Simulation summary

Ca5MgCu2 (Immm) | r²SCAN | rigidity modulus: 10.4 GPa | modulus of elasticity: 27.4 GPa | Poisson ratio: 0.32 | mass per unit volume: 2.35 g/cm3 | modulus of hydrostatic compression: 25.0 GPa | universal anisotropy index A^U: 1.2
CaMgS$_2$ (R$\bar{3}$m) | r²SCAN | E_above_hull: 28 meV atom⁻¹ | E$_{coh}$: 4.47 eV per atom | mass per unit volume: 2.63 g/cm3
Ga2CrSbO8 (Cmmm) | r2SCAN+U | largest local spin moment inside an integration sphere: 1.12 Bohr magnetons
Sr2MgPd3Sb4 (P-4m2) | r²SCAN | electron occupation of the 4d subshell per palladium atom: 9.4 | barycentre of the filled part of the Pd 4d band referenced to the Fermi energy: -3.21 eV | electron occupation of the 5s subshell per antimony atom: 1.7 | barycentre of the filled part of the Sb 5s band referenced to the Fermi energy: -9.60 eV | electron occupation of the 5p subshell per antimony atom: 4.0 | barycentre of the filled part of the Sb 5p band referenced to the Fermi energy: -3.11 eV
C$_{24}$H$_{24}$CuN$_6$O$_{14}$S$_2$ (P$\bar{1}$) | HSE | calculated band gap E$_g$: 3.42 eV
ZnGa$_2$S$_4$ (R$\bar{3}$m) | r2SCAN+rVV10 | E$_{form}$: -0.81 eV per atom
SrPd$_6$Si$_4$ (P$\bar{6}$m2) | r²SCAN | resistivity–mean free path product along the worst axis: 27.4 ×10⁻¹⁶ Ω m²
CaLa$_2$Bi$_2$ (P4/mbm) | r2SCAN+rVV10 | bulk modulus B: 50 GPa
Ti3Rh2Zn (P-3m1) | r²SCAN | σ$_{abs}$/V for a small spherical nanoparticle in water at λ = 400–700 nm: 15 μm²/μm³ | σ$_{abs}$/V for a small spherical nanoparticle in water at λ = 700–1350 nm: 4.7 μm²/μm³
Sr$_3$Pt$_2$Au (Cmmm) | r²SCAN | plasma frequency: 4.45 eV | √⟨v_F²⟩: 7.55 ×10⁵ m/s | electrical resistivity times electron MFP: 20.2 ×10⁻¹⁶ Ω m² | minimum unscreened plasma frequency: 4.22 eV | largest principal plasma frequency: 4.59 eV | ρ$_{0λ}$ along the best axis: 17.8 ×10⁻¹⁶ Ω m²
ScAlV$_2$O$_6$ (P1) | r2SCAN+U | electron density-of-states effective mass: 8.1 m₀ | effective density of states in the conduction band at 300 K: 5.7e+20 cm⁻³ | energy of the next same-spin conduction band above the lowest conduction band: 0.19 eV | exchange splitting between the conduction band minima of the two spin channels: 0.95 eV | hole effective mass: 6.1 m₀ | m$_{dh}$*: 7.9 m₀
Sc$_4$AgZn$_3$ (R$\bar{3}$m) | r²SCAN | rigidity modulus: 44.8 GPa | modulus of elasticity: 114 GPa | Poisson ratio: 0.27 | mass per unit volume: 5.33 g/cm3 | modulus of hydrostatic compression: 83.7 GPa | universal anisotropy index A^U: 1.2